Crystal; Space group; Method; Result
SrLiN; #131; r2SCAN+rVV10; magnetization M 0.00 μB per atom
(011̄8)-oriented Al₂Co₄FeCr surface; #166; r²SCAN; "r2SCAN Ead(OH) -1.42 eV; Cl adsorption energy (r2SCAN) -1.97 eV; difference in adsorption energy (Cl minus OH) at the r2SCAN level -0.54 eV"